Simulation summary

- P21/c HfO₂ with 6.25% of the cations replaced by La and 6.25% by Nb, coherent with the (001) plane of the polar phase at +2% biaxial strain, in its own most stable orientation, one SQS supercell (Hf₂₈La₂Nb₂O₆₄): r2SCAN (remark: not checked against measurements) pseudocubic short-axis length 5.159 angstrom, intermediate pseudocubic lattice constant 5.172 angstrom, longest pseudocubic axis 5.382 angstrom
- t-phase HfO₂ (space group P42/nmc) with 12.5 cation% Ce, coherent with the (111) plane of the polar phase at +2% biaxial strain, in its own most stable orientation, one SQS supercell (Hf₂₈Ce₄O₆₄): PBEsol (remark: not checked against measurements; the tetragonal cell is distorted, and is tetragonal only on average) pseudocubic short-axis length 5.121 angstrom, intermediate pseudocubic lattice constant 5.150 angstrom, longest pseudocubic axis 5.235 angstrom
- Pbcn HfO₂, lattice-matched to the polar phase's (001) plane under -2% biaxial strain, in its own preferred orientation by energy: PBEsol (remark: not checked against measurements) pseudocubic short-axis length 4.917 angstrom, intermediate pseudocubic lattice constant 5.124 angstrom, longest pseudocubic axis 5.734 angstrom
- monoclinic (P21/c) ZrO2 with Si on 6.25% of the cation sites, with the dopants filling adjacent cation planes in turn, normal to the polar phase's b axis, stress-free, Zr30Si2O64 cell: r²SCAN+rVV10 (remark: not checked against measurements; the monoclinic phase is strongly distorted) pseudocubic short-axis length 5.118 angstrom, intermediate pseudocubic lattice constant 5.135 angstrom, longest pseudocubic axis 5.360 angstrom
- Co-substituted Pbca HfO₂ (antipolar orthorhombic), Co/(all cations) = 3.12%, compensating O vacancy site fraction = 1.56%, cell and ions relaxed to zero stress, single Hf₃₁CoO₆₃ SQS cell: PBEsol (remark: not checked against measurements) pseudocubic short-axis length 4.987 angstrom, intermediate pseudocubic lattice constant 5.054 angstrom, longest pseudocubic axis 5.212 angstrom
- tetragonal (P42/nmc) ZrO2 with Lu on 12.5% of the cation sites and compensating vacancies on 3.12% of the O sites, stress-free, one quasi-random Zr28Lu4O62 cell: PBEsol (remark: not checked against measurements) pseudocubic short-axis length 5.093 angstrom, intermediate pseudocubic lattice constant 5.098 angstrom, longest pseudocubic axis 5.134 angstrom
- Ca-doped m-Hf₀.₅Zr₀.₅O₂ (P21/c), 6.25 cat% Ca, with 3.12% compensating O vacancies, cell and ions relaxed to zero stress, single Hf₁₅Zr₁₅Ca₂O₆₂ SQS cell: HSE06 (remark: not checked against measurements) pseudocubic short-axis length 5.152 angstrom, intermediate pseudocubic lattice constant 5.207 angstrom, longest pseudocubic axis 5.321 angstrom
- Sb-doped m-ZrO₂ (P21/c), 6.25 cat% Sb, with 1.56% compensating O vacancies, cell and ions relaxed to zero stress, single Zr₃₀Sb₂O₆₃ SQS cell: r²SCAN+rVV10 (remark: not checked against measurements) pseudocubic short-axis length 5.137 angstrom, intermediate pseudocubic lattice constant 5.254 angstrom, longest pseudocubic axis 5.301 angstrom
- polar orthorhombic HfO₂ with Ti substituting for 6.25% of the cations, coherent with the (001) plane of the polar phase at -2% biaxial strain, in its own most stable orientation, one SQS supercell (Hf₃₀Ti₂O₆₄): r2SCAN (remark: not checked against measurements) pseudocubic short-axis length 4.911 angstrom, intermediate pseudocubic lattice constant 5.137 angstrom, longest pseudocubic axis 5.258 angstrom
- t-phase HfO₂ (space group P42/nmc) with 12.5 cation% Ti, coherent with the (111) plane of the polar phase at -2% biaxial strain, in its own most stable orientation, one SQS supercell (Hf₂₈Ti₄O₆₄): PBEsol (remark: not checked against measurements; the tetragonal cell is distorted, and is tetragonal only on average) pseudocubic short-axis length 5.017 angstrom, intermediate pseudocubic lattice constant 5.025 angstrom, longest pseudocubic axis 5.207 angstrom
- t-phase ZrO₂ (space group P42/nmc) with 3.12 cation% Ti, cell and ions relaxed to zero stress, single Zr₃₁TiO₆₄ SQS cell: LDA (remark: not checked against measurements) pseudocubic short-axis length 5.028 angstrom, intermediate pseudocubic lattice constant 5.028 angstrom, longest pseudocubic axis 5.104 angstrom
- Ba-doped polar orthorhombic ZrO₂ (Pca2₁) with Ba on 3.12% of cation sites and charge-compensating vacancies on 1.56% of O sites, coherent with the (111) plane of the polar phase at +1% biaxial strain, in its own most stable orientation, one SQS supercell (Zr₃₁BaO₆₃): PBEsol (remark: not checked against measurements) pseudocubic short-axis length 5.073 angstrom, intermediate pseudocubic lattice constant 5.111 angstrom, longest pseudocubic axis 5.298 angstrom
- monoclinic (P21/c) ZrO2 with Gd on 3.12% of the cation sites, Ga on 3.12% of the cation sites and compensating vacancies on 1.56% of the O sites, stress-free, one quasi-random Zr30GdGaO63 cell: PBEsol (remark: not checked against measurements) pseudocubic short-axis length 5.140 angstrom, intermediate pseudocubic lattice constant 5.206 angstrom, longest pseudocubic axis 5.307 angstrom
- monoclinic ZrO₂ (P21/c) alloyed with Ce at 12.5% of the metal sites, cell and ions relaxed to zero stress, single Zr₂₈Ce₄O₆₄ SQS cell: LDA pseudocubic short-axis length 5.150 angstrom, intermediate pseudocubic lattice constant 5.213 angstrom, longest pseudocubic axis 5.291 angstrom
- Al-substituted Pbca ZrO₂ (antipolar orthorhombic), Al/(all cations) = 12.5%, compensating O vacancy site fraction = 3.12%, cell and ions relaxed to zero stress, single Zr₂₈Al₄O₆₂ SQS cell: PBEsol (remark: not checked against measurements) pseudocubic short-axis length 5.006 angstrom, intermediate pseudocubic lattice constant 5.052 angstrom, longest pseudocubic axis 5.169 angstrom
- monoclinic (P21/c) Hf0.5Zr0.5O2 with Al on 6.25% of the cation sites, Ga on 6.25% of the cation sites and compensating vacancies on 3.12% of the O sites, stress-free, one quasi-random Hf14Zr14Al2Ga2O62 cell: r2SCAN (remark: not checked against measurements) pseudocubic short-axis length 5.104 angstrom, intermediate pseudocubic lattice constant 5.148 angstrom, longest pseudocubic axis 5.299 angstrom
- m-HfO₂ (space group P21/c) with substitutional Gd at 12.5% and Ti at 6.25% of cation sites plus charge-compensating vacancies at 3.12% of O sites, cell and ions relaxed to zero stress, single Hf₂₆Gd₄Ti₂O₆₂ SQS cell: PBEsol (remark: not checked against measurements) pseudocubic short-axis length 5.150 angstrom, intermediate pseudocubic lattice constant 5.208 angstrom, longest pseudocubic axis 5.276 angstrom
- monoclinic (P21/c) Hf0.5Zr0.5O2 with La on 6.25% of the cation sites and compensating vacancies on 1.56% of the O sites, stress-free, one quasi-random Hf15Zr15La2O63 cell: r2SCAN (remark: not checked against measurements) pseudocubic short-axis length 5.155 angstrom, intermediate pseudocubic lattice constant 5.248 angstrom, longest pseudocubic axis 5.324 angstrom
- t-phase (P42/nmc) ZrO₂ with Gd and Ce dopants on 6.25% and 3.12% of the cation sites and compensating vacancies on 1.56% of the O sublattice, cell and ions relaxed to zero stress, single Zr₂₉Gd₂CeO₆₃ SQS cell: HSE06 (remark: not checked against measurements) pseudocubic short-axis length 5.111 angstrom, intermediate pseudocubic lattice constant 5.122 angstrom, longest pseudocubic axis 5.187 angstrom
- monoclinic (P21/c) ZrO2 with La on 12.5% of the cation sites, Si on 6.25% of the cation sites and compensating vacancies on 3.12% of the O sites, stress-free, one quasi-random Zr26La4Si2O62 cell: PBEsol (remark: not checked against measurements) pseudocubic short-axis length 5.217 angstrom, intermediate pseudocubic lattice constant 5.242 angstrom, longest pseudocubic axis 5.345 angstrom
- Tb-doped m-ZrO₂ (P21/c), 6.25 cat% Tb, with 1.56% compensating O vacancies, cell and ions relaxed to zero stress, single Zr₃₀Tb₂O₆₃ SQS cell: r²SCAN+rVV10 (remark: not checked against measurements) pseudocubic short-axis length 5.170 angstrom, intermediate pseudocubic lattice constant 5.233 angstrom, longest pseudocubic axis 5.329 angstrom
- antipolar orthorhombic (Pbca) ZrO2 with Si on 12.5% of the cation sites, with the dopants clustered on neighbouring sites, relaxed lattice, Zr₂₈Si₄O₆₄ simulation cell: LDA (remark: not checked against measurements) pseudocubic short-axis length 4.957 angstrom, intermediate pseudocubic lattice constant 4.994 angstrom, longest pseudocubic axis 5.161 angstrom
- P42/nmc-phase ZrO₂ whose cation sites are 12.5% Gd and whose O sites are 3.12% vacant, the vacancies compensating the dopant, coherent with the (001) plane of the polar phase at 0% biaxial strain, in its own most stable orientation, one SQS supercell (Zr₂₈Gd₄O₆₂): r2SCAN (remark: not checked against measurements; the tetragonal cell is distorted, and is tetragonal only on average) pseudocubic short-axis length 5.122 angstrom, intermediate pseudocubic lattice constant 5.153 angstrom, longest pseudocubic axis 5.309 angstrom
- germanium-doped o-HfO₂ (Pbcn), dopant content 37.5% of cation sites, cell and ions relaxed to zero stress, single Hf₂₀Ge₁₂O₆₄ SQS cell: PBEsol (remark: not checked against measurements) pseudocubic short-axis length 4.814 angstrom, intermediate pseudocubic lattice constant 4.973 angstrom, longest pseudocubic axis 5.393 angstrom
- cerium-doped o-Hf₀.₅Zr₀.₅O₂ (Pbcn), dopant content 6.25% of cation sites, coherent with the (001) plane of the polar phase at -1% biaxial strain, in its own most stable orientation, one SQS supercell (Hf₁₅Zr₁₅Ce₂O₆₄): r2SCAN (remark: not checked against measurements) pseudocubic short-axis length 5.028 angstrom, intermediate pseudocubic lattice constant 5.233 angstrom, longest pseudocubic axis 5.695 angstrom
- ZrO₂, o-phase, Pbca, antipolar, lattice-matched to the polar phase's (001) plane under -1% biaxial strain, in its own preferred orientation by energy: r2SCAN (remark: not checked against measurements) pseudocubic short-axis length 5.021 angstrom, intermediate pseudocubic lattice constant 5.119 angstrom, longest pseudocubic axis 5.233 angstrom
- monoclinic HfO₂ (P21/c) alloyed with Ge at 18.8% of the metal sites, cell and ions relaxed to zero stress, single Hf₂₆Ge₆O₆₄ SQS cell: HSE06 (remark: not checked against measurements; the monoclinic phase is strongly distorted) pseudocubic short-axis length 5.057 angstrom, intermediate pseudocubic lattice constant 5.068 angstrom, longest pseudocubic axis 5.356 angstrom
- N-substituted m-phase ZrO₂ (P21/c) with an anion-site N fraction of 3.12% and a compensating O-vacancy fraction of 1.56%, sharing the in-plane lattice of the polar phase's (111) film at 0% biaxial strain, in the orientation where its own energy is lowest, Zr₃₂O₆₁N₂ computational cell: r²SCAN+rVV10 (remark: not checked against measurements; the monoclinic phase is strongly distorted) pseudocubic short-axis length 5.101 angstrom, intermediate pseudocubic lattice constant 5.190 angstrom, longest pseudocubic axis 5.394 angstrom
- m-Hf₀.₅Zr₀.₅O₂ (space group P21/c) with substitutional Gd at 3.12% and Ga at 3.12% of cation sites plus charge-compensating vacancies at 1.56% of O sites, cell and ions relaxed to zero stress, single Hf₁₅Zr₁₅GdGaO₆₃ SQS cell: r²SCAN+rVV10 (remark: not checked against measurements) pseudocubic short-axis length 5.121 angstrom, intermediate pseudocubic lattice constant 5.203 angstrom, longest pseudocubic axis 5.285 angstrom
- P42/nmc-phase HfO₂ whose cation sites are 6.25% Ca and whose O sites are 3.12% vacant, the vacancies compensating the dopant, coherent with the (111) plane of the polar phase at 0% biaxial strain, in its own most stable orientation, one SQS supercell (Hf₃₀Ca₂O₆₂): PBEsol (remark: not checked against measurements; the tetragonal cell is distorted, and is tetragonal only on average) pseudocubic short-axis length 5.090 angstrom, intermediate pseudocubic lattice constant 5.114 angstrom, longest pseudocubic axis 5.144 angstrom
- monoclinic (P21/c) ZrO2 with Ti on 12.5% of the cation sites, clamped to the polar phase's (001) plane at 0% biaxial strain, in its own lowest orientation, one quasi-random Zr28Ti4O64 cell: LDA (remark: not checked against measurements) pseudocubic short-axis length 4.971 angstrom, intermediate pseudocubic lattice constant 5.186 angstrom, longest pseudocubic axis 5.197 angstrom
- t-phase Hf₀.₅Zr₀.₅O₂ (space group P42/nmc) with 3.12 cation% Lu and 3.12 cation% Ta, cell and ions relaxed to zero stress, single Hf₁₅Zr₁₅LuTaO₆₄ SQS cell: HSE06 (remark: not checked against measurements) pseudocubic short-axis length 5.069 angstrom, intermediate pseudocubic lattice constant 5.071 angstrom, longest pseudocubic axis 5.202 angstrom